DFT results

compound	symmetry	system	functional	remark	calculated E_g^dir [eV]
Mg2SiGeO6	Cm	-	PBEsol+D3(BJ)	-	3.156
V₃Ga₃N₈	P-6, No. 174	+2% biaxial strain in the (0001) plane, other dimensions held	DFT-PBE	doubtful: the gap is so narrow that the bands may be crossed or inverted	0.626